DFT results

## Zr2Co2Zn in Immm
DFT-r2SCAN results
maximum local magnetic moment: 0.93 μB
magnetization: 0.00 T
absolute spin polarisation at the Fermi level: 0.00 %
E(lowest non-FM order) − E(FM): -7 meV per magnetic atom

## marcasite-type OsAs₂
DFT-HSE06 results
magnetization M: 0.0 Bohr magnetons per atom